Zn2BeO3 in Imm2, V on Zn's site, in the growth that favours it most | r2SCAN with HSE06 band edges (remark: further charges may be stable) | formation energy with Fermi level in mid gap: -0.04 eV
V4FeNi5 in P4/mmm | r2SCAN + spin-orbit coupling | magnetic anisotropy constant: -0.13 MJ/m³ | magnetic anisotropy energy: -0.032 meV per magnetic atom
silica(100) [I-42d] deposited on strontium metavanadate (001) | r2SCAN+rVV10 | work of separation: 0.91 J/m² | interface dipole: 0.63 eV
Pt$_3$Pd$_2$Rh$_2$ in C2/m | DFT-r2SCAN | field gradient Vzz (Pd): 0.55 ×10²¹ V/m²
PdRhNiHf in Pmmm | r2SCAN + spin-orbit coupling | orbital moments (spins along c, Rh): 0.015 μB | orbital moments (spins along c, Pd): 0.009 μB
ordered Ba$_{1.5}$Ca$_{0.5}$Zn in P4/mmm | DFT-r2SCAN | resistivity times mean free path along worst axis: 52.4 ×10⁻¹⁶ Ω m²
GaGeAsSe glass (atomic ratio Ga:Ge:As:Se = 17:26:26:31) | r2SCAN with HSE06's shift (remark: a learned potential made the glass; this method failed a lab check: Tauc gap, between like materials) | calculated Tauc gap: 0.762 eV
Mn2TiO6 in C2/m | r2SCAN + spin-orbit coupling | orbital moments (spins along [−0.27 0 1], Mn): -0.014 μB | orbital moments (spins along b, Mn): -0.011 μB
Ir$_4$LaCa in F-43m, 193Ir nuclear gamma resonance (NGR) spectrum | DFT-r2SCAN | quadrupole splitting (Ir): -3.51 mm/s | field gradient Vzz (Ir): -22.7 ×10²¹ V/m² | field gradient's asymmetry (Ir): 0.00
monoclinic TiO in C2/m | r2SCAN+U | nearest neighbours (Ti–O): 2.00 Å
ordered Cd$_{0.2}$Zn$_{0.8}$Te in P3m1 | r2SCAN + spin-orbit coupling | undoped carriers of each sign (600 K): 9.1e+13 per cm³
LaBi3Te6 in P21/m, Gd on La's site, in the growth that favours it most | r2SCAN+rVV10 with HSE06 band edges | formation energy with Fermi level in mid gap: 0.12 eV